First-principles data

We ran r2SCAN+rVV10 on LiSnTeI (space group P4/mmm) (gap: HSE06, wavelength: 589, thickness: 500) and found that its computed E$_P$ at the smallest direct gap is 2.28 eV.

When RbLi2P (space group Pmmn) (gap: HSE06, wavelength: 589, thickness: 500) is calculated with DFT (r2SCAN), the computed E$_P$ at the smallest direct gap is 0.36 eV.

We ran r2SCAN+U on thortveitite-type manganese pyrovanadate (gap: HSE06, wavelength: 589, thickness: 500) and found that its computed E$_P$ at the smallest direct gap is 0.08 eV.

We ran DFT (r2SCAN) on Rb$_2$WNF$_5$ (space group I4mm, #107) (gap: HSE06, wavelength: 589, thickness: 500) and found that its computed E$_P$ at the smallest direct gap is 0.00 eV.